| Compound | Space group | Case | Theory | Result |
|---|---|---|---|---|
| Sr2Au3Ga4Sb | C222 | Zn substituting for Ga (Zn_Ga) (site 1 of 3), site fraction 1/12 | r2SCAN | N(E) within ~0.4 eV of EF 0.376 states/eV per atom |
| Ru7Rh2Ni | P3m1 | Pt substituting for Rh (Pt_Rh) (next to 6 Rh and 6 Ru), dopant: Pt, 25% | LDA | N(E) within ~0.4 eV of EF 1.043 states/eV per atom |
| Ag8Al3 | C2/m | neutral Ag vacancy (V_Ag) (site 2 of 4), periodic cell with 33 atoms | r2SCAN | N(E) within ~0.4 eV of EF 0.267 states/eV per atom |
| rock-salt indium monoarsenide | Fm-3m | Ge substituting for In (Ge_In), site fraction 1/16 | r2SCAN | N(E) within ~0.4 eV of EF 0.522 states/eV per atom |
| MgZrPd | P31m | Nb substituting for Zr (Nb_Zr), site fraction 1/9 | PBEsol | N(E) within ~0.4 eV of EF 0.807 states/eV per atom |
| La4AgZn3 | P4/mmm | Pd substituting for Ag (Pd_Ag), site fraction 1/4 | PBEsol | N(E) within ~0.4 eV of EF 0.948 states/eV per atom |
| Ca2HfZrSb4 | P2/m | neutral Sb-on-Hf antisite, 32-atom cell | PBEsol | N(E) within ~0.4 eV of EF 0.268 states/eV per atom |
| Zr6CoAs2 | P31m | - | r2SCAN | N(E) within ~0.4 eV of EF 0.803 states/eV per atom |
| TaW4Mo | P21/m | - | rev-vdW-DF2 | N(E) within ~0.4 eV of EF 0.425 states/eV per atom |
| ZrTiSe4 | P2/m | Sb substituting for Zr, 1 in 4 | HSE06 | N(E) within ~0.4 eV of EF 0.178 states/eV per atom |
| La5Pd2Al | Fmmm | Sn substituting for Al (Sn_Al), site fraction 1/4 | MS-B86bl | N(E) within ~0.4 eV of EF 1.123 states/eV per atom |
| Ca3Au4Sn | R-3m | neutral Ca vacancy (V_Ca) (8-fold site), periodic cell with 32 atoms | PBEsol | N(E) within ~0.4 eV of EF 0.383 states/eV per atom |
| CaRh4P3 | P4/mmm | neutral Rh vacancy (V_Rh), periodic cell with 32 atoms | rev-vdW-DF2 | N(E) within ~0.4 eV of EF 0.403 states/eV per atom |
| BaAgGa3 | I4mm | neutral Ga-on-Ag antisite, 25-atom cell | LDA | N(E) within ~0.4 eV of EF 0.418 states/eV per atom |
| FeCoSi | Pnma | - | r2SCAN | N(E) within ~0.4 eV of EF 0.633 states/eV per atom; spin polarization near the Fermi level -42.81 %; maximum site-projected spin moment 2.603 Bohr magnetons |
| Zr2TiVN4 | R3m | - | LDA | N(E) within ~0.4 eV of EF 0.523 states/eV per atom |
| Ti2WAgAl8 | P4mm | - | MS0 | N(E) within ~0.4 eV of EF 0.541 states/eV per atom; spin polarization near the Fermi level -0.05 %; maximum site-projected spin moment 0.207 Bohr magnetons |
| Ca5InGa2 | I4/mcm | Zn substituting for Ga, 25% Zn | vdW-DF3-opt1 | N(E) within ~0.4 eV of EF 0.878 states/eV per atom |
| Mg6CrMnO8 | P4/mmm | neutral O vacancy (V_O) (next to 4 Mg and 2 Mn), periodic cell with 32 atoms | OFR2 | N(E) within ~0.4 eV of EF 0.140 states/eV per atom; spin polarization near the Fermi level -26.46 %; total spin moment ms of the cell 16.99 Bohr magnetons; maximum site-projected spin moment 4.219 Bohr magnetons |
| TiNb2WAl12 | Cmm2 | neutral Nb vacancy (site 2 of 2), 48-atom cell | r2SCAN-L | N(E) within ~0.4 eV of EF 0.242 states/eV per atom |
| Y2IrNi3As4 | P-4m2 | neutral antisite As on the Ni sublattice (As_Ni) (4-fold site), periodic cell with 30 atoms | HSE06 | N(E) within ~0.4 eV of EF 0.318 states/eV per atom |
| MgV4AlC2 | P-6m2 | - | v2-sregTM | N(E) within ~0.4 eV of EF 0.636 states/eV per atom |
| TiTa2Ru6Al3 | P-3m1 | W substituting for Ta (W_Ta), dopant: W, 12.5% | r2SCAN+SOC | N(E) within ~0.4 eV of EF 0.425 states/eV per atom |
| Mn5Si3 | P63/mcm | - | HSEsol | N(E) within ~0.4 eV of EF 0.314 states/eV per atom |